Calculated properties

An O atom (bonded to 2 In and 2 Zn; 3.26 Å from the defect) at an O vacancy holding two H (charge +2; as one H on metal and a hydroxyl; the missing O was bonded to 2 In, 1 Ga and 1 Zn; nearest metals Ga at 2.0 Å, In at 2.2 Å, Zn at 2.5 Å, In at 2.5 Å and Zn at 3.2 Å) in InGaZnO4 (amorphous) was studied in DFT-r2SCAN (remark: such values missed their lab check; a learned potential made the glass), where its electric quadrupole coupling constant C_Q of the O-17 nucleus equals 2.37 MHz and its asymmetry η_Q of the quadrupole coupling tensor equals 0.21.
An O atom (neighbours In at 2.11 Å (which has 5 O), In at 2.16 Å (5 O), In at 2.25 Å (5 O), In at 2.37 Å (5 O); 2.83 Å from the defect) at an O vacancy holding one H (charge +1; as H on metal; the missing O was bonded to 4 In; nearest metals In at 2.1 Å, In at 2.2 Å, In at 2.3 Å, In at 3.0 Å and Ga at 3.3 Å) in amorphous In-Ga oxide (In:Ga = 3:1) was studied in HSE06 on r2SCAN geometries (remark: such values missed their lab check; a learned potential made the glass; the sign means little, as η is near 1), where its electric quadrupole coupling constant C_Q of the O-17 nucleus equals 2.43 MHz and its asymmetry η_Q of the quadrupole coupling tensor equals 0.90.